Calculated properties

Ba4Zn4Ge19 [R3c], phosphorus substitutional on germanium / derived from HSE06, and from a hydrogen-like model (on r2SCAN's band mass), and from the study of a defect (r2SCAN, against HSE06's band edges) / formation energy ΔEf of the ionised P impurity at EF = EC: 0.49 eV